Crystal	Case	Functional	Remark	Segregation energy from the same sort of site in bulk CoSi2 (negative if bound) (most stable site) [eV]
interstitial B at the Σ11 (113)[1-10] symmetric tilt grain boundary in fluorite CoSi2	1.07 solute atoms per nm²	PBEsol	not checked against measurements	-1.51